Simulation summary

formula  case  functional  remark  log10 of the uptake rate on Mo(110) over that on SiO2 (250 °C)  log10 of the uptake rate on Mo(110) over that on SiO2 (400 °C)
pair of bare Mo(110) and, as its reference, amorphous SiO2 with 4.1 OH/nm²  initial uptake of MoO2Cl2 after the inhibitor benzotriazole (100 Pa; a full layer wherever it stays), precursor at 10 Pa  transition-state theory on r²SCAN+rVV10 (no better than guessing on published processes)  this method missed its lab check on sticking probabilities; first steps on ideal surfaces, not a film's selectivity; one patch of a glass that a learned potential made; the slab has a lower form; this approach missed its lab check on selectivity; uptake on Mo(110) may be too high; uptake on SiO2 may be too low  6.4  5.9